Computed values

Crystal	Case	Method	Remark	Result
N2H4* → NH2NH* + H* on Mo(111)	-	harmonic transition-state theory on r²SCAN+rVV10//rev-vdW-DF2	the same calculation in rev-vdW-DF2 missed its lab check on barriers	log10 k_fwd (s⁻¹) at 200 °C 9.5; log10 k_fwd (s⁻¹) at 300 °C 10.1; log10 k_fwd (s⁻¹) at 400 °C 10.5; log10 of the backward rate constant in site⁻¹ s⁻¹ at 300 °C and unit coverages -2.3; log10 of the reaction probability per gas-surface collision at 300 °C 0.0
surface reaction EtCpH(ads) → EtCp(ads) + H(ads) on Ru(10-15)	EtCpH: 1-ethylcyclopentadiene	harmonic transition-state theory on rev-vdW-DF2	this method missed its lab check on barriers	log10 k_fwd (s⁻¹) at 200 °C 8.8; log10 k_fwd (s⁻¹) at 300 °C 9.6; log10 k_fwd (s⁻¹) at 400 °C 10.2; log10 of the backward rate constant in site⁻¹ s⁻¹ at 300 °C and unit coverages 4.6; log10 of the reaction probability per gas-surface collision at 300 °C 0.0
CO* → C* + O* on CO-precovered Rh(111) (9.9 CO/nm²)	slab cell with a surface area of 1.01 nm²	harmonic transition-state theory on rev-vdW-DF2	this method missed its lab check on clean surfaces' barriers	log10 k_fwd (s⁻¹) at 200 °C -23.5; log10 k_fwd (s⁻¹) at 300 °C -17.2; log10 k_fwd (s⁻¹) at 400 °C -12.7; log10 of the backward rate constant in site⁻¹ s⁻¹ at 300 °C and unit coverages -1.5; common logarithm of the reaction probability per surface collision from the gas phase at 300 °C, layer blocking not included -20.6